Computed values

Fe$_{3}$Rh$_{2}$Ge in P$\bar{3}$m1; r2SCAN+rVV10, from the Fermi surface; average plasma frequency 4.45 eV
ZrPO$_{3}$N in Ima2; HSE; calculated E$_{gap}$ 4.9 eV
BaSrAl8 in P4/mmm; r2SCAN, for the best-conducting or the mean polarisation; energy of the lowest-lying plasmon mode for the most conducting or the mean polarization 12.33 eV
Ra$_{2}$P$_{2}$Se$_{6}$ in P2$_{1}$/c; r2SCAN+rVV10; mass per unit volume 5.55 g/cm3; ΔE vs. competing phases -69 meV/atom; energy of cohesion 3.85 eV atom⁻¹
AcSb$_{2}$O$_{4}$I in C2/m; r2SCAN+rVV10; formation enthalpy -2.0 eV atom⁻¹
ZrB$_{6}$ in Pm$\bar{3}$m; r²SCAN; mass per unit volume 3.86 g/cm3; ΔE vs. competing phases 383 meV/atom; energy of cohesion 6.19 eV atom⁻¹
CdCrO$_{4}$ in Cmcm; HSE; calculated E$_{gap}$ 3.5 eV
AgBeF3 in Cmc21; HSE; calculated E$_{gap}$ 3.9 eV
AlB2C in R-3m; r²SCAN; net spin moment 0.0 μB per atom
TiCu4Ag in F-43m; r²SCAN; formation enthalpy 0.0 eV atom⁻¹
LiCl$_{3}$ in Pnma; r²SCAN; 58.4 nm reflectivity calculated with time-dependent DFT 8.2 %; 30.4 nm reflectivity calculated with time-dependent DFT 0.23 %; inverse absorption coefficient α⁻¹ at 58.4 nm from time-dependent density functional theory 11.7 nm; inverse absorption coefficient α⁻¹ at 30.4 nm from time-dependent density functional theory 402.9 nm; 1/e absorption depth at 30.4 nm normalised to that at 58.4 nm 34.5
MgSbAsO$_{6}$ in P312; GGA-PBE; largest principal effective mass of holes 21.73 m₀; m*$_{DOS}$,h 15.81 m₀; splitting between the top two valence bands at the VBM 0.48 eV; smallest separation ΔE$_{min}$ to the next band for near-edge hole states 0.00 eV